When monoclinic GeIrTe4 (C2/m) is calculated with r2SCAN+rVV10, the ⟨V_Bader⟩(Ge) is 17.8 Å3, the ⟨V_Bader⟩(Ir) is 20.3 Å3 and the ⟨V_Bader⟩(Te) is 29.2 Å3.

We ran DFT-r2SCAN on tetragonal Pt4Ni4Mn (I4/mmm) and found that its ⟨V_Bader⟩(Mn) is 9.6 Å3, its ⟨V_Bader⟩(Ni) is 10.5 Å3 and its ⟨V_Bader⟩(Pt) is 16.7 Å3.

We ran DFT-r2SCAN on tetragonal MoTa4 (I4/m) and found that its ⟨V_Bader⟩(Ta) is 17.4 Å3 and its ⟨V_Bader⟩(Mo) is 18.1 Å3.

We ran DFT-r2SCAN on tetragonal In2Ag4Ba (I4/mcm) and found that its ⟨V_Bader⟩(Ba) is 29.0 Å3, its ⟨V_Bader⟩(Ag) is 21.9 Å3 and its ⟨V_Bader⟩(In) is 24.6 Å3.

We ran r2SCAN+U on monoclinic SnCoBiO5 (C2/c) and found that its ⟨V_Bader⟩(Bi) is 18.1 Å3, its ⟨V_Bader⟩(Co) is 9.8 Å3, its ⟨V_Bader⟩(Sn) is 9.9 Å3 and its ⟨V_Bader⟩(O) is 13.8 Å3.

When rhombohedral Ba7ZrB6O18 (R-3) is calculated with DFT-r2SCAN, the ⟨V_Bader⟩(Ba) is 24.3 Å3, the ⟨V_Bader⟩(Zr) is 10.0 Å3, the ⟨V_Bader⟩(B) is 1.7 Å3 and the ⟨V_Bader⟩(O) is 16.3 Å3.

We ran DFT-r2SCAN on trigonal RhAcSbO6 (P-31c) and found that its ⟨V_Bader⟩(Rh) is 11.0 Å3, its ⟨V_Bader⟩(Ac) is 22.7 Å3, its ⟨V_Bader⟩(Sb) is 9.1 Å3 and its ⟨V_Bader⟩(O) is 14.5 Å3.

When Pd6CuIn5 (Immm) is calculated with DFT-r2SCAN, the ⟨V_Bader⟩(Pd) is 18.1 Å3, the ⟨V_Bader⟩(Cu) is 12.8 Å3 and the ⟨V_Bader⟩(In) is 15.9 Å3.

We ran r2SCAN+U on tetragonal NpO3 (neptunium(VI) oxide) (I4/mcm) and found that its ⟨V_Bader⟩(Np) is 14.8 Å3 and its ⟨V_Bader⟩(O) is 17.2 Å3.

When tetragonal MgLa2Ca (P4mm) is calculated with DFT-r2SCAN, the ⟨V_Bader⟩(Ca) is 20.6 Å3, the ⟨V_Bader⟩(La) is 41.2 Å3 and the ⟨V_Bader⟩(Mg) is 39.5 Å3.

When orthorhombic SnCaSr (Pnma) is calculated with DFT-r2SCAN, the ⟨V_Bader⟩(Sr) is 24.0 Å3, the ⟨V_Bader⟩(Ca) is 17.1 Å3 and the ⟨V_Bader⟩(Sn) is 63.9 Å3.

We ran r2SCAN+rVV10 on hexagonal Ba7At2Cl12 (P-6) and found that its ⟨V_Bader⟩(Ba) is 26.3 Å3, its ⟨V_Bader⟩(At) is 54.2 Å3 and its ⟨V_Bader⟩(Cl) is 30.2 Å3.

When tetragonal Sn5SrBa4O15 (P4/mmm) is calculated with DFT-r2SCAN, the ⟨V_Bader⟩(Ba) is 21.6 Å3, the ⟨V_Bader⟩(Sr) is 16.8 Å3, the ⟨V_Bader⟩(Sn) is 9.4 Å3 and the ⟨V_Bader⟩(O) is 13.2 Å3.

We ran r2SCAN+rVV10 on triclinic C13H10BrN3O3 (P-1) and found that its ⟨V_Bader⟩(C) is 8.8 Å3, its ⟨V_Bader⟩(H) is 5.4 Å3, its ⟨V_Bader⟩(O) is 16.5 Å3, its ⟨V_Bader⟩(N) is 14.1 Å3 and its ⟨V_Bader⟩(Br) is 32.8 Å3.

We ran DFT-r2SCAN on orthorhombic Rh2GeAs (Pmc2_1) and found that its ⟨V_Bader⟩(Rh) is 15.9 Å3, its ⟨V_Bader⟩(Ge) is 13.8 Å3 and its ⟨V_Bader⟩(As) is 15.7 Å3.

When trigonal Sn23Co6Y7 (P-3m1) is calculated with DFT-r2SCAN, the ⟨V_Bader⟩(Y) is 16.3 Å3, the ⟨V_Bader⟩(Co) is 15.9 Å3 and the ⟨V_Bader⟩(Sn) is 25.7 Å3.